compound, case, theory, remark, zero-point vibrational energy (ZPVE) correction to the transition-state energy vs separated reactants [eV]
hydroxylated monoclinic ZrO2(-111) (4.5 bridging OH per nm²) bearing the product of O-H* + MoOF4 → O-MoOF3* + HF, "reaction MoOF3* + H2 → MoHOF2* + HF, A = 1.33 nm² per cell", r2SCAN+rVV10, the saddle may be that of another motion, 0.18
"Co native oxide surface model: wurtzite CoO(0001), 5.7 OH/nm², all bridging", "reaction C2H5O* + H2O → EtOH + OH* at a full inhibitor layer of ethanol (bound by EtOH + OH* → C2H5O* + H2O; 5.7 per nm²), A = 1.40 nm² per cell", r2SCAN+rVV10, the reference surface relaxed to a lower form, 0.07